Computed values

| compound | case | functional | remark | result |
|---|---|---|---|---|
| W_n (n = 6) on an α-cristobalite SiO2(101) slab carrying 4.9 surface Si-CH3 units per nm² | lowest form found, unreacted with the surface | r2SCAN+rVV10 | this method missed its lab check; rests on an intact structure that is metastable against reacting with the surface | average adatom–adatom binding energy per atom of the cluster, isolated-adatom reference (positive = attractive) 4.14 eV; binding energy of one atom to the rest of the adsorbed cluster, relative to an isolated adatom (positive if bound) 5.68 eV; E_form per atom (vs. bulk metal) 3.89 eV; average binding energy per atom of the supported cluster, free-atom reference (positive = bound) 4.47 eV; energy cost of dividing into two surface-bound clusters with 4 and 2 atoms 7.67 eV; energy cost of dividing into two surface-bound clusters with 3 and 3 atoms 8.47 eV |
| a-InGaZnO4 (cooling rate 3 K/ps) | H atom (of a hydroxyl; nearest O at 0.997 and 1.74 Å; its O has In at 2.19 Å (which has 6 O), In at 2.20 Å (5 O), In at 2.29 Å (5 O)) at interstitial H (charge +1; as a hydroxyl; nearest metals In at 2.5 Å, In at 2.7 Å, In at 2.7 Å, Zn at 2.7 Å and Ga at 2.7 Å) | r²SCAN | such values missed their lab check, which had only other elements; a learned potential made the glass | NQCC C_Q for ²H 0.202 MHz; EFG asymmetry parameter η 0.04 |
| bare Ru(0001) | reaction HfCp2Me2 → Hf(C5H5)Me2* + C5H5* (HfCp2Me2 = bis(cyclopentadienyl)dimethylhafnium), 1.01 nm² cell, gas at 10 Pa | transition-state theory on optB88-vdW//r2SCAN+rVV10 | r2SCAN+rVV10 missed its lab check on sticking probabilities; a higher saddle may lie on the way; crowded by its periodic images | log10 of the net rate per site in s⁻¹ at 150 °C, for this reaction in the absence of competing ones 4.1; log10 of the net rate per site in s⁻¹ at 250 °C, for this reaction in the absence of competing ones 4.1; log10 of the net rate per site in s⁻¹ at 350 °C, for this reaction in the absence of competing ones 4.1; log10 of the net rate per site in s⁻¹ at 450 °C, for this reaction in the absence of competing ones 4.0 |
| OH-terminated amorphous HfO2 (6.7 OH nm⁻²) | surface Hf atom (bonded to 6 O, and to O of the adsorbate; 3.2 Å below the adsorbate-free surface's top heavy atom) beside intact adsorbed acetic acid, coverage 0.84 per nm² | r2SCAN on r2SCAN+rVV10 geometries | one small patch, and a learned potential made the glass | Bader charge on Hf in the ground state 2.65 e; Q_Bader of Hf (final state, incl. core-hole charge) 2.79 e |